Simulation summary

| compound | symmetry | system | theory | electron affinity [eV] |
|---|---|---|---|---|
| Sn$_2$GeSi | P2$_1$/m, No. 11 | (001) facet, 7.0 Å film, hydrogen-capped | HSE12s | 3.67 |
| LuYO4 | - | (010) film, about 7 Å thick (on the ordered crystal's own axes), with La for the outermost Lu | HSE12 | 0.83 |
| PbSnS$_2$ | P2$_1$/c, No. 14 | sheet, 2 layers | DFT-HSE06 | 2.80 |
| Mg$_3$MoN$_4$ | C2/m, No. 12 | (100) facet, 9.0 Å film | DFT-HSE06 | 2.00 |